- Al(N(CH3)2)(iPr-amd) adsorbed on Al-terminated NiAl(100), iPr-amd: N,N'-diisopropylacetamidinate: rev-vdW-DF2 shortest bond between an Al atom of the adsorbate and an Al atom of the surface 2.49 Å, shortest adsorbate-to-substrate C–Al bond distance 2.07 Å, shortest adsorbate-to-substrate N–Al bond distance 2.02 Å, adsorbate Al–C bond length 2.52 Å, max. C-C bond length (adsorbate) 1.53 Å, longest Al-N bond length in the adsorbate 1.99 Å